First-principles data

Formula & Symmetry & Functional & Remark & Result \\
\hline
intermetallic PdCu$_2$Ag & Fm-3m & DFT (r2SCAN) & - & unscreened intraband plasma energy 6.71 eV; −ε$_1$/ε$_2$ at 633 nm 0.62; α$_s$ (opaque sample) 29 %; luminous transmittance T$_{lum}$ for a 10 nm thin film 32 %; mean ε2 over 800–2500 nm (interband only, no Drude term) 24 \\
intermetallic LaRu$_2$RhGa$_4$ & R-3m & DFT (r2SCAN) & - & CIE L* 74; CIELAB a* 1; CIE 1976 b* coordinate 0.00; colour coordinate C* (CIELAB) 1 \\
intermetallic Hf$_2$Co$_3$Zn & R-3m & DFT (r2SCAN) & - & mean-field critical temperature 855 K; θ$_{CW}$ 855 K \\
intermetallic Li$_2$Sn & Cmcm & DFT (r2SCAN) & - & DOS at the Fermi level 0.16 per eV per atom \\
intermetallic V$_2$CrRu & P4/mmm & DFT (r2SCAN) & - & V atomic magnetic moment μ(V) 0.77 Bohr magnetons; Cr atomic magnetic moment μ(Cr) -1.32 Bohr magnetons; Ru atomic magnetic moment μ(Ru) -0.32 Bohr magnetons \\
Y2Ni4CuGa3 & P-4m2 & DFT (r2SCAN) & - & energy width ΔE of the hyperbolic window 0.00 eV; mean ε2 over 800–2500 nm (interband only, no Drude term) 41 \\
Ru$_2$Sr$_2$GeSi & P4mm & DFT (r2SCAN) & - & Si 3p PDOS per atom integrated over occupied states 3.0; E$_F$-referenced center of mass of the occupied Si 3p partial DOS -3.08 eV \\
strontium calcium copper oxide Sr$_2$CaCu$_4$O$_8$ & Cmmm & DFT (r2SCAN) & elastically unstable & second-order elastic constant C$_{11}$ 290 GPa; second-order elastic constant C$_{12}$ 88.6 GPa; second-order elastic constant C$_{13}$ 102 GPa; second-order elastic constant C$_{22}$ 173 GPa; second-order elastic constant C$_{23}$ 47.0 GPa; second-order elastic constant C$_{33}$ 187 GPa \\
strontium palladium phosphide Sr$_4$Pd$_5$P$_5$ & Cmcm & DFT (r2SCAN) & - & resistivity × MFP, worst axis 41.5 ×10⁻¹⁶ Ω m² \\
lithium copper protactinium sulfide Li$_2$CuPa$_2$S$_6$ & C2/m & r2SCAN shifted to the HSE06 gap & - & long-wavelength refractive index 2.69; electronic dielectric constant 7.22; refractive index at 589 nm 2.85; birefringence in the long-wavelength limit 0.611; optical anisotropy Δn (589 nm) 0.746; direct optical absorption onset E$_{onset}$ at 1 μm⁻¹ 1.32 eV \\
HgPb$_2$S$_2$I$_2$ & C2/m & r2SCAN+rVV10 & - & electron effective mass at 18° from the normal to the bc plane 0.31 mₑ; electron effective mass m$_e$* along the b direction 0.41 mₑ; conduction-band effective mass at 18° from the c axis 0.54 mₑ \\
Fe5Rh & P4/mmm & DFT (r2SCAN) & - & mean Bader basin volume V$_{Bader}$ of Fe 11.5 Å^3; mean Bader basin volume V$_{Bader}$ of Rh 16.1 Å^3 \\